Relaxed structures from a DFT study of randomly placed Pt atoms on Ru sites in RuAl (Pm-3m); 11.8 per 100 lattice sites, or 24% of the Ru sites

They can include metastable forms, forms that only their symmetry keeps from distorting, and reference structures, such as a clean host or a free molecule. Many lattices were held, and may come from another functional. Learned potentials proposed many of the starting structures, and made any amorphous part.

A periodic cell (106 Al, 25 Pt and 81 Ru atoms), relaxed in PBEsol with the lattice free:
212
Lattice="0.0026 -11.9536 5.9713 2.9914 -5.9715 -11.9304 14.9512 2.9835 2.9822" pbc="T T T"
Ru 3.004 -5.94 -11.875
Al 4.536 -7.429 -10.464
Al 10.49 -4.496 -10.421
Pt 3 -8.958 -8.957
Ru 5.975 -8.965 -8.96
Ru 8.984 -5.975 -8.985
Ru 11.953 -5.973 -8.954
Ru 2.947 -5.973 -8.902
Ru 5.954 -5.979 -8.898
Al 4.517 -13.47 -7.486
Al 4.534 -10.495 -7.514
Al 7.493 -10.468 -7.489
Al 10.442 -10.396 -7.474
Al 4.499 -7.472 -7.51
Al 7.551 -7.484 -7.544
Al 10.438 -7.478 -7.476
Al 13.399 -7.415 -7.472
Al 4.493 -4.489 -7.5
Al 7.516 -4.509 -7.543
Al 10.474 -4.52 -7.484
Al 13.413 -4.516 -7.473
Al 16.434 -4.483 -7.515
Ru 9.002 -11.989 -5.973
Pt 11.953 -11.959 -5.959
Pt 3.016 -11.915 -5.962
Ru 5.989 -11.91 -5.969
Ru 3.019 -8.95 -5.985
Ru 8.939 -8.97 -5.989
Ru 11.979 -8.982 -5.991
Pt 14.95 -8.972 -5.981
Pt 5.975 -8.948 -5.983
Ru 17.919 -8.94 -5.972
Ru 8.934 -5.957 -5.965
Ru 11.927 -5.995 -5.968
Ru 14.959 -5.997 -5.954
Ru 3.036 -3.044 -5.959
Pt 8.977 -3.002 -5.974
Ru 2.984 -14.884 -5.913
Ru 5.977 -14.927 -5.939
Pt 2.986 -5.995 -5.941
Pt 5.996 -5.985 -5.941
Pt 5.999 -2.999 -5.941
Ru 11.943 -3.002 -5.931
Pt 14.929 -3.012 -5.936
Al 4.53 -16.445 -4.474
Al 4.57 -13.421 -4.458
Al 7.422 -13.436 -4.466
Al 7.501 -10.46 -4.477
Al 16.511 -10.46 -4.472
Al 10.461 -10.383 -4.489
Al 10.454 -7.483 -4.481
Al 13.372 -7.47 -4.485
Al 16.469 -7.473 -4.489
Al 13.355 -4.533 -4.496
Al 16.458 -4.526 -4.498
Al 1.442 -4.412 -4.461
Al 13.381 -1.432 -4.473
Al 16.433 -1.442 -4.477
Al 7.449 -16.454 -4.434
Al 10.494 -13.482 -4.435
Al 13.425 -13.524 -4.429
Al 4.507 -10.454 -4.393
Al 13.402 -10.398 -4.426
Al 4.497 -7.532 -4.403
Al 7.544 -7.488 -4.407
Al 4.517 -4.461 -4.419
Al 7.51 -4.508 -4.367
Al 10.494 -4.528 -4.423
Al 10.514 -1.457 -4.434
Pt 2.998 -14.928 -2.971
Ru 8.963 -14.912 -2.973
Ru 11.939 -14.941 -2.95
Ru 3.01 -11.974 -2.998
Pt 9.009 -11.953 -2.995
Ru 6.017 -11.929 -2.963
Ru 11.965 -11.934 -3.009
Pt 14.943 -11.932 -2.998
Ru 2.995 -8.963 -2.968
Ru 6.011 -8.965 -2.985
Ru 8.983 -8.991 -2.956
Ru 11.961 -8.953 -2.971
Ru 14.98 -8.951 -3.023
Pt 2.959 -5.975 -2.991
Ru 5.945 -5.974 -2.993
Ru 8.989 -6.007 -2.97
Pt 14.965 -6.004 -3.004
Pt 2.99 -2.978 -2.973
Ru 8.988 -2.987 -3.01
Pt 14.942 -3.024 -2.985
Ru 5.964 -2.937 -2.981
Ru 5.973 -14.932 -2.922
Ru 14.938 -14.908 -2.932
Ru 11.978 -5.993 -2.945
Ru 12.001 -2.987 -2.929
Al 16.475 -13.462 -1.506
Al 4.505 -13.375 -1.485
Al 7.468 -13.415 -1.509
Al 10.528 -13.443 -1.479
Al 13.376 -13.447 -1.476
Al 1.497 -10.481 -1.508
Al 4.5 -10.466 -1.479
Al 10.512 -10.433 -1.461
Al 13.422 -10.418 -1.458
Al 16.413 -10.418 -1.463
Al 1.436 -7.516 -1.468
Al 7.47 -7.475 -1.477
Al 10.474 -7.47 -1.474
Al 4.527 -4.51 -1.463
Al 7.512 -4.509 -1.519
Al 10.439 -4.516 -1.511
Al 7.559 -1.478 -1.495
Al 10.428 -1.473 -1.546
Al 4.473 -1.441 -1.453
Al 13.477 -1.428 -1.489
Al 7.462 -10.438 -1.449
Al 4.536 -7.514 -1.449
Al 13.421 -7.507 -1.443
Al 16.46 -7.482 -1.422
Al 16.439 -4.566 -1.436
Al 1.433 -4.473 -1.442
Al 13.425 -4.536 -1.444
Al 1.463 -1.439 -1.444
Ru 2.986 -6 -0.061
Ru 2.99 -11.973 -0.007
Ru 6.008 -11.971 0.039
Ru 8.988 -11.981 -0.025
Ru 14.964 -11.998 -0.037
Ru 11.964 -11.936 -0.001
Ru 2.966 -8.983 -0.025
Ru 5.984 -8.98 0.027
Ru 8.997 -8.972 -0.007
Ru 14.947 -8.982 -0.008
Ru 11.946 -8.945 0.044
Ru 5.988 -5.963 0.03
Ru 8.964 -5.997 0.005
Ru 11.945 -5.954 0.039
Ru 14.939 -6.001 -0.023
Ru 3.015 -2.984 -0.04
Pt 6.011 -2.968 -0.022
Ru 9.011 -2.984 -0.016
Pt 11.963 -2.962 0.027
Ru 14.943 -2.991 -0.041
Ru 3.009 0.02 -0.002
Ru 6.007 0.022 -0.031
Ru 9.007 0.031 -0.014
Pt 11.97 0.032 0.028
Ru 14.962 0.027 0.012
Al 1.538 -4.522 1.436
Al 1.465 -13.42 1.45
Al 4.457 -13.405 1.472
Al 7.53 -13.417 1.525
Al 1.493 -10.474 1.498
Al 10.476 -10.465 1.495
Al 13.462 -10.471 1.487
Al 4.446 -10.444 1.461
Al 7.509 -10.439 1.459
Al 16.42 -10.446 1.506
Al 1.491 -7.486 1.485
Al 4.443 -7.514 1.455
Al 7.494 -7.514 1.46
Al 10.459 -7.458 1.517
Al 13.448 -7.464 1.5
Al 4.421 -4.496 1.463
Al 7.542 -4.486 1.476
Al 10.399 -4.547 1.508
Al 13.51 -4.549 1.501
Al 4.463 -1.457 1.501
Al 7.513 -1.46 1.488
Al 10.391 -1.458 1.508
Al 13.55 -1.446 1.515
Al 10.436 1.538 1.538
Al 13.492 1.546 1.547
Ru 5.978 -3.026 2.904
Ru 2.986 -11.975 2.985
Ru 14.965 -11.982 2.965
Pt 5.981 -11.937 2.991
Ru 8.978 -11.93 2.963
Ru 11.967 -11.924 3.038
Ru 2.978 -8.99 2.974
Ru 5.962 -8.985 3.001
Ru 8.956 -8.969 2.965
Ru 11.972 -8.963 2.981
Ru 14.95 -8.961 2.96
Ru 2.989 -5.994 2.953
Pt 5.978 -6.009 2.97
Ru 8.931 -5.999 3.017
Ru 14.957 -6.024 2.992
Ru 11.947 -5.949 3.034
Ru 8.974 -2.988 2.968
Pt 11.959 -2.987 2.963
Ru 14.928 -3.004 2.976
Ru 11.959 -0.015 2.964
Ru 14.985 0.021 3.016
Al 7.482 -7.524 4.442
Al 10.461 -7.536 4.426
Al 10.403 -4.485 4.418
Al 13.479 -1.469 4.422
Al 4.42 -10.452 4.479
Al 7.532 -10.456 4.473
Al 1.487 -10.447 4.495
Al 10.448 -10.41 4.455
Al 13.498 -10.419 4.461
Al 4.415 -7.476 4.47
Al 13.484 -7.517 4.462
Al 13.538 -4.518 4.451
Pt 5.97 -8.97 5.977
Ru 14.969 -8.965 5.973
Ru 8.957 -8.945 5.97
Ru 11.957 -8.947 5.994
Pt 11.935 -5.978 5.982
Ru 14.92 -5.982 5.984
Al 13.519 -7.525 7.488

A periodic cell (106 Al, 25 Pt and 81 Ru atoms), relaxed in PBEsol with the lattice free:
212
Lattice="-2.991 5.9727 -11.9465 2.9893 -11.9473 -5.9738 -14.9492 -2.9866 -0.0016" pbc="T T T"
Al -13.475 -7.491 -16.509
Al -10.397 -7.472 -16.499
Al -4.476 -7.493 -16.471
Al -1.543 -4.513 -16.452
Al -7.501 -4.444 -16.462
Al -7.543 -7.515 -16.436
Al -4.451 -4.421 -16.419
Pt -11.952 -8.97 -14.944
Ru -9.018 -8.966 -14.94
Pt -14.936 -5.978 -14.931
Pt -11.939 -5.992 -14.921
Pt -6.004 -5.971 -14.946
Ru -3.042 -6.012 -14.94
Ru -8.977 -5.943 -14.941
Ru 0.011 -5.936 -14.937
Ru -14.909 -3.046 -14.92
Pt -11.932 -2.99 -14.91
Pt -8.985 -2.991 -14.901
Ru -6.007 -3.014 -14.919
Ru -2.969 -3.02 -14.9
Al -16.488 -1.451 -13.494
Al -1.575 -1.479 -13.454
Al -13.487 -10.482 -13.408
Al -10.425 -10.516 -13.402
Al -13.441 -7.54 -13.397
Al -10.404 -7.482 -13.382
Al -7.515 -7.515 -13.43
Al -4.5 -7.495 -13.391
Al -1.47 -7.43 -13.417
Al -1.575 -4.569 -13.441
Al -13.419 -4.472 -13.402
Al -7.476 -4.486 -13.367
Al -4.463 -4.463 -13.398
Al -7.434 -1.46 -13.398
Al -4.483 -1.508 -13.428
Al -13.464 -1.417 -13.449
Al -10.447 -1.429 -13.375
Al -7.46 1.44 -13.388
Al -4.459 1.451 -13.418
Al -10.435 -4.514 -13.33
Ru -11.934 -8.994 -11.966
Ru -5.99 -9.009 -11.952
Ru -2.971 -8.995 -11.982
Ru -11.999 -5.994 -11.961
Ru -5.997 -6.008 -11.969
Pt -14.95 -2.978 -11.967
Ru -11.973 -2.969 -11.954
Ru -14.983 -0.006 -11.964
Ru -11.961 2.959 -11.965
Ru -8.961 3.008 -11.971
Ru -5.968 2.987 -11.968
Ru -3.012 2.996 -11.975
Ru -8.968 -8.989 -11.941
Ru -0.005 -8.963 -11.939
Pt -14.972 -5.987 -11.95
Ru -8.952 -6 -11.931
Ru -3.021 -6.022 -11.939
Ru -0.004 -5.949 -11.946
Ru -8.967 -2.966 -11.949
Ru -5.968 -2.991 -11.935
Ru -2.95 -2.996 -11.898
Ru -11.965 -0.005 -11.949
Ru -8.953 0.018 -11.928
Ru -5.958 0.011 -11.931
Ru -2.962 0.01 -11.945
Ru -14.95 2.952 -11.92
Al -10.42 -10.459 -10.467
Al -13.473 -10.424 -10.488
Al -13.378 -7.552 -10.452
Al -7.472 -7.49 -10.454
Al -4.499 -7.498 -10.456
Al -1.501 -7.478 -10.456
Al -1.551 -4.592 -10.473
Al -13.404 -4.485 -10.488
Al -10.435 -4.519 -10.491
Al -7.464 -4.477 -10.456
Al -4.519 -4.532 -10.489
Al -4.499 -1.453 -10.478
Al -13.475 -1.409 -10.459
Al -10.425 -1.443 -10.478
Al -13.429 1.449 -10.486
Al -16.5 1.475 -10.494
Al -7.487 1.484 -10.473
Al -4.452 1.479 -10.479
Al -4.466 4.53 -10.494
Al -7.529 -10.428 -10.443
Al -4.45 -10.376 -10.428
Al -10.468 -7.487 -10.447
Al -7.454 -1.476 -10.443
Al -1.55 -1.428 -10.449
Al -10.464 1.502 -10.447
Al -1.542 1.551 -10.421
Pt -5.97 -11.951 -8.955
Ru -5.999 -9 -8.971
Ru -2.974 -8.953 -8.966
Ru 0.044 -8.955 -8.978
Ru -8.967 -5.978 -8.958
Ru -5.99 -5.983 -8.98
Ru -0.01 -5.95 -8.977
Ru -14.924 -2.998 -9.022
Pt -11.959 -2.978 -8.992
Ru -8.979 -2.98 -9
Ru -5.936 -2.972 -8.979
Pt -0.019 -2.975 -8.995
Ru -14.973 0.038 -8.965
Ru -11.954 -0.022 -8.957
Ru -2.992 0.002 -8.958
Ru -8.964 3.029 -8.986
Pt -5.969 2.996 -8.978
Ru -3.021 3.023 -8.967
Ru -8.942 -11.962 -8.944
Pt -11.952 -11.931 -8.927
Ru -11.947 -9.007 -8.93
Ru -8.967 -8.968 -8.947
Ru -12 -5.956 -8.932
Ru -3.016 -5.977 -8.936
Pt -2.974 -3.001 -8.944
Ru -8.955 0.026 -8.94
Ru -5.967 0.032 -8.926
Al -10.447 -7.49 -7.554
Al -4.475 -10.365 -7.47
Al -1.47 -10.404 -7.502
Al -13.461 -7.527 -7.529
Al -7.451 -7.494 -7.509
Al -4.526 -7.503 -7.505
Al -1.46 -7.497 -7.505
Al 1.426 -7.454 -7.466
Al -10.406 -4.472 -7.546
Al -4.549 -4.486 -7.469
Al -1.496 -4.543 -7.487
Al -13.496 -4.439 -7.512
Al -7.439 -4.434 -7.518
Al -7.463 -1.551 -7.533
Al -10.421 -1.479 -7.519
Al -4.479 -1.494 -7.463
Al -13.518 -1.426 -7.48
Al -1.518 -1.393 -7.452
Al -10.498 1.525 -7.517
Al -7.503 1.532 -7.506
Al -4.42 1.503 -7.474
Al -1.491 1.511 -7.474
Al -10.427 -13.457 -7.433
Al -10.384 -10.461 -7.449
Al 1.452 -10.465 -7.434
Al -7.514 -10.417 -7.422
Ru -11.969 -14.899 -5.988
Ru -11.971 -11.906 -5.974
Ru -5.945 -11.931 -6.015
Pt -3.002 -11.924 -5.994
Ru -0.046 -11.938 -5.968
Pt -11.969 -8.942 -5.954
Ru -5.994 -8.933 -5.958
Ru -2.986 -8.942 -5.966
Ru 0.001 -8.939 -5.971
Pt -11.987 -5.957 -6
Pt -8.981 -5.965 -5.986
Ru -5.989 -5.968 -5.991
Pt -2.986 -5.992 -5.982
Ru -0.002 -5.929 -5.971
Ru -14.906 -3.006 -5.993
Pt -11.949 -3.011 -5.993
Ru -8.998 -2.99 -5.983
Ru -5.963 -2.962 -5.955
Ru -2.945 -3.022 -5.972
Pt -0.01 -2.986 -5.977
Ru -11.906 -0.06 -5.964
Pt -8.962 -0.012 -5.961
Pt -6 0.007 -5.961
Ru -3.01 0.001 -5.977
Ru -8.96 -11.946 -5.929
Ru -9 -8.891 -5.912
Ru -14.942 -0.008 -5.932
Al -7.438 -10.469 -4.564
Al -10.445 -10.465 -4.52
Al -4.488 -7.467 -4.472
Al 1.422 -7.466 -4.466
Al -7.422 -7.428 -4.493
Al -7.461 -4.476 -4.49
Al -4.513 -4.515 -4.508
Al -7.483 -1.552 -4.49
Al -13.45 -1.483 -4.46
Al -4.452 -1.474 -4.501
Al -1.506 -1.398 -4.48
Al -1.516 1.464 -4.511
Al -13.486 -7.498 -4.386
Al -1.472 -7.508 -4.429
Al -10.486 -7.446 -4.419
Al -10.432 -4.459 -4.396
Al -1.479 -4.537 -4.442
Al -13.494 -4.436 -4.389
Al -10.467 -1.535 -4.424
Al -4.461 1.52 -4.439
Ru -11.982 -5.981 -3.035
Ru -8.947 -5.989 -3.014
Ru -5.971 -5.969 -2.978
Ru -2.994 -5.971 -2.997
Ru -0.004 -5.984 -2.978
Ru -11.955 -2.987 -2.987
Ru -8.937 -2.989 -2.979
Pt -5.958 -2.988 -2.971
Pt -2.984 -3.004 -2.996
Ru -0.061 -2.957 -3.016
Ru -14.961 -2.938 -2.98
Ru -6.019 -0.035 -2.987
Ru -3.016 -0.008 -2.982
Al -13.473 -4.467 -1.507
Al -10.475 -4.497 -1.504
Al -7.49 -4.521 -1.462
Al -10.493 -1.534 -1.454
Al -7.503 -1.53 -1.459
Al -4.452 -1.47 -1.477
Al -1.483 -1.435 -1.47

A periodic cell (106 Al, 25 Pt and 81 Ru atoms), relaxed in PBEsol with the lattice free:
212
Lattice="0.0029 -5.974 11.9389 -8.9725 8.9591 5.9665 -11.9588 -8.954 -2.984" pbc="T T T"
Al -10.404 -7.525 -1.487
Al -13.447 -7.517 -1.44
Ru -11.954 -8.948 0.026
Pt -11.945 -5.959 0.007
Ru -14.914 -5.942 -0.04
Ru -8.989 -5.943 0.028
Ru -8.966 -2.938 0.009
Ru -5.982 -2.935 -0.001
Al -13.513 -7.47 1.426
Al -10.408 -7.509 1.433
Al -4.532 -4.464 1.524
Al -16.397 -4.441 1.462
Al -13.52 -4.406 1.492
Al -10.435 -4.393 1.485
Al -7.449 -4.445 1.457
Al -13.426 -1.523 1.471
Al -10.507 -1.531 1.544
Al -1.453 -1.535 1.531
Al -4.495 -1.566 1.564
Al -7.48 -1.544 1.56
Al -4.51 1.524 1.591
Ru -8.979 0.024 2.927
Ru -11.956 -11.934 3.005
Pt -11.964 -8.939 2.976
Ru -8.987 -8.925 2.99
Ru -14.949 -6.002 2.973
Pt -11.974 -5.988 2.973
Pt -8.978 -5.974 2.982
Ru -6.007 -5.971 2.993
Ru -17.908 -2.997 2.991
Ru -14.962 -2.958 2.994
Ru -11.972 -3.032 3.032
Ru -8.976 -3.013 3.007
Ru -6.002 -3.014 3.011
Ru -2.987 -3.022 2.976
Ru -17.925 -0.022 2.989
Pt -14.968 0.005 2.957
Ru -11.99 0.012 3.003
Ru -5.988 -0.008 2.991
Ru -2.997 -0.027 2.966
Pt -9 3.01 2.983
Ru -6.01 3.016 3.025
Al -4.483 -1.557 4.413
Al -10.437 -1.458 4.447
Al -7.517 -1.523 4.447
Al -1.491 -1.55 4.425
Al -7.503 1.465 4.439
Al -4.455 1.525 4.38
Al -13.446 -10.511 4.541
Al -10.433 -10.486 4.505
Al -7.439 -7.478 4.512
Al -16.402 -4.459 4.511
Al -13.542 -4.469 4.492
Al -10.429 -4.453 4.516
Al -7.447 -4.455 4.535
Al -4.479 -4.493 4.49
Al -19.437 -1.485 4.478
Al -16.456 -1.515 4.502
Al -13.458 -1.494 4.477
Al -10.439 1.41 4.499
Al -16.473 1.538 4.499
Al -13.488 1.475 4.501
Al -13.526 4.535 4.471
Al -10.434 4.571 4.504
Al -7.492 4.555 4.488
Al -10.434 -7.473 4.556
Al -13.497 -7.44 4.56
Ru -14.962 -8.964 5.938
Ru -11.948 -8.962 5.917
Ru -11.968 -5.937 5.924
Ru -14.951 -0.004 5.941
Pt -5.947 0.005 5.942
Ru -14.939 3.009 5.95
Ru -8.958 2.999 5.95
Ru -11.931 -11.98 6.016
Ru -8.953 -8.967 5.957
Ru -14.961 -5.957 6.015
Ru -8.959 -5.964 5.963
Ru -5.964 -5.966 6.009
Ru -17.928 -2.979 5.957
Ru -14.942 -2.972 5.995
Pt -11.954 -2.962 5.99
Ru -8.994 -2.976 6.002
Ru -5.977 -2.95 5.979
Ru -2.995 -2.931 5.977
Ru -17.915 -0.01 5.971
Ru -11.975 0.009 5.99
Ru -8.927 0.001 5.958
Pt -3 0.003 5.958
Pt -11.944 2.998 5.957
Pt -5.976 2.978 5.96
Ru -11.98 5.971 5.978
Ru -8.963 5.999 5.977
Al -13.449 -10.394 7.4
Al -10.432 -10.416 7.432
Al -16.483 -7.489 7.411
Al -13.422 -7.498 7.421
Al -10.467 -7.454 7.448
Al -7.505 -7.481 7.426
Al -4.444 -7.493 7.427
Al -16.473 -4.452 7.446
Al -7.479 -4.469 7.41
Al -4.444 -4.445 7.437
Al -19.398 -1.517 7.44
Al -10.43 -1.443 7.431
Al -16.41 1.474 7.422
Al -10.423 1.462 7.417
Al -13.448 -4.475 7.478
Al -10.463 -4.543 7.47
Al -1.548 -4.421 7.473
Al -4.485 -1.558 7.525
Al -16.431 -1.487 7.477
Al -13.528 -1.489 7.478
Al -7.488 -1.5 7.464
Al -13.534 1.502 7.458
Al -7.504 1.468 7.474
Al -4.467 1.532 7.538
Al -10.451 4.541 7.456
Al -7.475 4.544 7.451
Ru -14.958 -8.955 8.924
Ru -11.96 -8.995 8.928
Ru -8.974 -8.937 8.938
Ru -5.988 -8.945 8.921
Ru -17.951 -5.974 8.933
Ru -11.969 -5.984 8.926
Ru -11.933 -2.948 8.933
Pt -11.969 0.007 8.934
Ru -6.001 -0.016 8.888
Ru -11.939 2.958 8.912
Pt -8.981 2.99 8.95
Ru -6.025 2.999 8.923
Pt -11.959 -11.947 8.97
Ru -8.981 -11.936 8.974
Pt -14.961 -5.993 8.964
Pt -5.978 -5.981 8.963
Ru -2.995 -5.995 8.987
Ru -8.933 -5.94 8.987
Ru -17.915 -2.96 8.957
Ru -14.942 -3.026 8.986
Pt -8.987 -2.978 8.98
Ru -6.017 -3.018 8.955
Ru -2.99 -2.993 9.008
Ru -14.958 -0.001 8.963
Ru -8.996 0.002 8.969
Ru -8.947 5.947 8.983
Al -10.398 -10.384 10.446
Al -7.47 -10.437 10.439
Al -4.457 -7.559 10.398
Al -10.497 -7.491 10.399
Al -7.492 -7.536 10.413
Al -16.502 -4.491 10.442
Al -13.38 -4.49 10.439
Al -10.535 -4.483 10.445
Al -1.506 -4.485 10.403
Al -19.373 -4.415 10.445
Al -4.487 -4.44 10.399
Al -16.456 -1.467 10.416
Al -13.463 -1.508 10.432
Al -4.526 -1.471 10.402
Al -7.42 1.442 10.428
Al -13.47 -10.351 10.459
Al -16.476 -7.485 10.46
Al -13.419 -7.492 10.452
Al -7.464 -4.429 10.473
Al -10.464 -1.493 10.51
Al -7.444 -1.474 10.482
Al -13.487 1.543 10.463
Al -10.494 1.485 10.468
Al -10.52 4.529 10.46
Al -7.419 4.535 10.463
Ru -11.943 -8.987 11.943
Ru -14.952 -8.92 11.92
Ru -17.961 -5.978 11.924
Ru -14.957 -5.954 11.92
Ru -11.944 -6.006 11.933
Pt -8.953 -5.973 11.929
Pt -5.942 -5.986 11.944
Pt -3 -5.988 11.943
Ru -0.026 -5.936 11.916
Pt -14.951 -3.004 11.944
Ru -14.952 -0.012 11.928
Ru -11.99 -0.002 11.892
Ru -8.964 0.039 11.92
Ru -5.948 -0.007 11.919
Ru -11.925 3.001 11.94
Pt -8.954 3.008 11.945
Ru -17.912 -2.969 11.954
Ru -11.969 -2.977 11.965
Ru -8.969 -3.012 11.966
Ru -5.936 -3.023 11.955
Pt -2.974 -2.982 11.958
Al -16.47 -7.482 13.39
Al -19.359 -4.49 13.442
Al -16.506 -4.489 13.434
Al -13.422 -4.533 13.387
Al -10.507 -4.511 13.406
Al -7.446 -1.464 13.38
Al -13.462 -1.443 13.418
Al -10.459 -1.425 13.36
Al -10.526 1.443 13.416
Al -7.418 1.443 13.407
Al -7.433 -4.45 13.459
Al -16.466 -1.472 13.465
Al -4.513 -1.453 13.464
Ru -14.923 -3.009 14.889
Pt -11.961 -2.987 14.936
Ru -11.954 -0.05 14.913
Ru -8.959 0.013 14.891
Ru -5.997 -0.01 14.934
Pt -8.971 2.97 14.911
Al -10.464 1.422 16.405
Al -7.448 1.466 16.45
